Simulation summary

Within r²SCAN, CeMn7Pt24 (Pm-3m) is found to have an enthalpy of formation of -0.6 eV per atom. ScIn2F7 (Cm) was studied in r²SCAN, where its enthalpy of formation equals -3.2 eV per atom.